## amorphous InGaZnO4 of low density (4.75 g/cm³), Ga atom (bonded to 4 O; 3.84 Å from the defect) at an O vacancy holding one H (charge -1; as H on metal; the missing O was bonded to 3 In; nearest metals In at 2.0 Å, In at 2.2 Å, In at 2.3 Å, Ga at 3.2 Å and Zn at 3.6 Å)
DFT (r2SCAN) results
remark: not checked against measurements; a learned potential made the glass; it may ionize in a larger cell; metals trap two of the electrons, and in HSE06 such forms are almost never as stable as charge +1; without the cell's charged background, about 0.2 eV higher per unit of positive charge; with the core hole its sign may differ
initial-state contribution to the Ga 1s binding energy shift from the average over Ga atoms in the defect-free film: -0.11 eV
ΔE$_{B}$(Ga 1s, initial state) with respect to the same site in the defect-free cell: 0.12 eV